Computed values

With DFT (PBEsol), we obtain for the Bi_{Ge} defect (3-fold site) in La3Co2Ge4 (C2/m) (1-in-12 replacement) a substitutional energy of 0.9 eV. With r2SCAN+D3(BJ)-ATM, we obtain for the In_{Sr} defect (10-fold site) in palmierite-type Sr3V2O8 (1-in-6 replacement) a substitutional energy of 5.9 eV. Calculations on the Sn_{As} defect in La2Ir4AsP3 (P-4m2) (1-in-4 replacement) with DFT (r2SCAN) yield a substitutional energy of 1.6 eV. With DFT (r2SCAN), we obtain for W substituting for Ti in TiRh2Sn (I4/mmm) (1 in 8) a substitutional energy of 2.9 eV. With optB86b-vdW, we obtain for the Se_{As} defect in K2SiAs2 (Ibam) (1-in-12 replacement) (remark: doubtful: it includes the strain energy of another functional's geometry) a substitutional energy of -0.2 eV. With PET-OMat-S (machine-learned potential), we obtain for Se substituting for Cl in Rb2AuCl (R-3m) (1 in 7) a substitutional energy of 2.5 eV. Calculations on Sb substituting for Si (site 2 of 2) in Mg3Y2Si3N8 (Pm) (1 in 6) with MACE-MPA-0 (machine-learned potential) yield a substitutional energy of 4.3 eV. Calculations on the Br_{F} defect in RbCl2F (Cm) (1-in-9 replacement) with SevenNet-0 (machine-learned potential) yield a substitutional energy of 1.5 eV. With r2SCAN-L, we obtain for the Al_{Si} defect in TaNiSi (R-3m) (1-in-8 replacement) (remark: doubtful: it includes the strain energy of another functional's geometry) a substitutional energy of 0.0 eV. Calculations on the Br_{Te} defect in Co2AuTe4 (I41/amd) (1-in-16 replacement) with WC (remark: doubtful: it includes the strain energy of another functional's geometry) yield a substitutional energy of 0.1 eV. Calculations on the Bi_{Ti} defect in 1T-TiTe2 (1-in-9 replacement) with DFT-LDA (remark: doubtful: it includes the strain energy of another functional's geometry) yield a substitutional energy of 2.9 eV. Calculations on Hf substituting for Zr in ZrS (P4/nmm) (1 in 16) with MACE-MPA-0 (machine-learned potential) yield a substitutional energy of 0.3 eV. Calculations on the Al_{As} defect (next to 3 Pd and 6 Y) in YPdAs (P31m) (1-in-9 replacement) with DFT (PBEsol) (remark: doubtful) yield a substitutional energy of 2.2 eV. With MACE-MPA-0 (machine-learned potential), we obtain for the Co_{Pd} defect in PtPd3In4 (R3) (1-in-12 replacement) a substitutional energy of 1.6 eV. With DFT (r2SCAN), we obtain for Li substituting for Al in Pd2Al (Pnma) (1 in 8) (remark: doubtful: it includes the strain energy of another functional's geometry) a substitutional energy of 1.3 eV. Calculations on the P_{S} defect (next to 3 Hf) in HfSn2S2Se4 (P3m1) (1-in-8 replacement) with PET-OMat-S+D3(BJ) (machine-learned potential) yield a substitutional energy of 2.4 eV. With MACE-MPA-0 (machine-learned potential), we obtain for the Pt_{Pd} defect (site 1 of 7) in Mo3Pd13 (Amm2) (1-in-26 replacement) a substitutional energy of -0.2 eV. With DFT (r2SCAN), we obtain for the Fe_{Mn} defect in TiMnO4 (I-4m2) (1-in-5 replacement) (remark: doubtful: two programs disagree under PBEsol) a substitutional energy of 2.1 eV. Calculations on Sn substituting for In in InGa4BAs6 (P-4m2) (1 in 4) with PET-OMAD-S (machine-learned potential) yield a substitutional energy of 0.4 eV. Calculations on C substituting for N (site 8 of 8) in InGaN2 (Cm) (1 in 16) with DFT (r2SCAN) yield a substitutional energy of 3.2 eV. With BEEF-vdW, we obtain for the Cu_{Pd} defect in Pd4NiAlP (P4/mmm) (1-in-16 replacement) (remark: doubtful: it includes the strain energy of another functional's geometry) a substitutional energy of 0.7 eV. With r2SCAN+rVV10, we obtain for N substituting for O in Cs2MoOBr5 (I4mm) (1 in 4) a substitutional energy of 3.3 eV. With PET-MAD-S 1.6 (machine-learned potential), we obtain for Cd substituting for Sc in ScTe (P63/mmc) (1 in 16) a substitutional energy of 1.9 eV. With hybrid DFT (HSE06), we obtain for the Al_{Ga} defect (8-fold site) in Y2Pt4NiGa3 (C222) (1-in-9 replacement) (remark: doubtful: it includes the strain energy of another functional's geometry) a substitutional energy of -0.4 eV.